Simulation summary

| compound | space group | case | method | remark | result | experimental value |
|---|---|---|---|---|---|---|
| Al$_4$Ni$_3$Ag | R-3m | - | DFT-PBE | - | electronic density of states near the Fermi level (within about 0.4 eV) 0.441 states/eV per atom; polycrystalline shear modulus in the Voigt-Reuss-Hill approximation 60.59 GPa; Hill Young's modulus E$_H$ 157.3 GPa; elastic stiffness coefficient c$_{11}$ 200.4 GPa; elastic stiffness coefficient c$_{12}$ 90.93 GPa; elastic stiffness coefficient c$_{13}$ 76.25 GPa | - |
| ZrSnTe$_4$ | P-3m1 | Al replacing Sn, 1 in 4 | DFT (r2SCAN) | - | electronic density of states near the Fermi level (within about 0.4 eV) 0.336 states/eV per atom | - |
| Ba$_2$ZrNbO$_6$ | P4/mmm | neutral vacancy on the Ba sublattice, 30-atom cell | DFT-PBEsol | - | electronic density of states near the Fermi level (within about 0.4 eV) 0.091 states/eV per atom | - |
| bct elemental tin | I4/mmm | - | DFT-PBE | - | electronic density of states near the Fermi level (within about 0.4 eV) 0.551 states/eV per atom | - |
| manganese disulphide | Pa-3 | - | DFT-PBE | - | electronic density of states near the Fermi level (within about 0.4 eV) 0.530 states/eV per atom; spin polarisation of the electronic states near the Fermi level -94.57 %; max. atomic spin moment m$_s$ 1.076 μB | MnS2 (pyrite, Pa-3): ordered moment 5 μB (for Mn) |
| Mg$_2$Mn$_3$AlSe$_8$ | R-3m | Ga replacing Mg, 1 in 4 | DFT-PBEsol | - | electronic density of states near the Fermi level (within about 0.4 eV) 0.415 states/eV per atom; spin polarisation of the electronic states near the Fermi level 41.08 %; total spin moment m$_s$ of the cell 24.27 μB; max. atomic spin moment m$_s$ 3.778 μB | - |
| TiTaAl$_6$ | Cmmm | neutral vacancy on the Ta sublattice, 32-atom cell | rev-vdW-DF2 | - | electronic density of states near the Fermi level (within about 0.4 eV) 0.333 states/eV per atom | - |
| HfSeTe | P-6m2 | Sb replacing Hf (next to 6 Se), under -0.5% of biaxial strain in the (0001) plane, 12.5% Sb | rev-vdW-DF2 | - | electronic density of states near the Fermi level (within about 0.4 eV) 0.454 states/eV per atom | - |
| Ag$_2$CuSn | Pmm2 | - | DFT (LDA) | - | electronic density of states near the Fermi level (within about 0.4 eV) 0.277 states/eV per atom | - |
| CuPt | P4/mmm | - | DFT-PBE | doubtful | electronic density of states near the Fermi level (within about 0.4 eV) 0.839 states/eV per atom | - |
| Mg$_6$Zn$_2$BN | P4/mmm | - | DFT-PBEsol | - | electronic density of states near the Fermi level (within about 0.4 eV) 0.381 states/eV per atom | - |
| Hf2Te3S3 | - | sheet | WC | - | electronic density of states near the Fermi level (within about 0.4 eV) 0.199 states/eV per atom | - |
| Cu5Al3 | C2/m | - | SCAN | doubtful: it relaxed to a cell whose proportions differ from the given one's by over 8% | electronic density of states near the Fermi level (within about 0.4 eV) 0.270 states/eV per atom | - |
| TiNi$_2$Al | Fm-3m | neutral vacancy on the Ni sublattice, 32-atom cell | DFT-PBE | - | electronic density of states near the Fermi level (within about 0.4 eV) 0.798 states/eV per atom | - |
| ZrTiTaN$_3$ | P3m1 | vanadium replacing Ta, 1 in 4 | DFT-PBEsol | - | electronic density of states near the Fermi level (within about 0.4 eV) 0.407 states/eV per atom; spin polarisation of the electronic states near the Fermi level 1.49 %; total spin moment m$_s$ of the cell 0.395 μB; max. atomic spin moment m$_s$ 0.447 μB | - |
| CaFeOS | P6$_3$mc | - | r²SCAN+rVV10 | not the ground state | electronic density of states near the Fermi level (within about 0.4 eV) 0.469 states/eV per atom; spin polarisation of the electronic states near the Fermi level -99.83 %; max. atomic spin moment m$_s$ 3.091 μB | - |
| LiCo$_2$ | P6$_3$/mmc | - | DFT (r2SCAN) | - | electronic density of states near the Fermi level (within about 0.4 eV) 0.671 states/eV per atom; spin polarisation of the electronic states near the Fermi level -64.08 %; max. atomic spin moment m$_s$ 1.942 μB | - |
| ordered Si$_{1.5}$Ge$_{0.5}$C | Pmm2 | - | TPSS | - | electronic density of states near the Fermi level (within about 0.4 eV) 0.130 states/eV per atom | - |
| rock salt scandium monoarsenide | Fm-3m | neutral vacancy on the Sc sublattice, 32-atom cell | DFT-PBEsol | - | electronic density of states near the Fermi level (within about 0.4 eV) 0.252 states/eV per atom | - |
| NaAg$_2$ | Fd-3m | neutral vacancy on the Ag sublattice, 24-atom cell | PBE+D3(BJ) | - | electronic density of states near the Fermi level (within about 0.4 eV) 0.284 states/eV per atom | - |
| Hf$_3$ZrTi$_2$N$_6$ | P2/m | - | DFT (LDA) | - | electronic density of states near the Fermi level (within about 0.4 eV) 0.359 states/eV per atom | - |
| Y$_2$AlSi$_2$ | Immm | In replacing Al, 14.3% In | DFT (r2SCAN) | - | electronic density of states near the Fermi level (within about 0.4 eV) 0.396 states/eV per atom | - |
| ThRh2Si2 | I4/mmm | Ga substituting for Si, 1 in 10 | r²SCAN+rVV10 | - | electronic density of states near the Fermi level (within about 0.4 eV) 0.497 states/eV per atom | - |
| WTi3C4 | R-3m | B substituting for C (next to 3 Ti and 3 W), 1 in 16 | DFT-PBE | - | electronic density of states near the Fermi level (within about 0.4 eV) 0.268 states/eV per atom | - |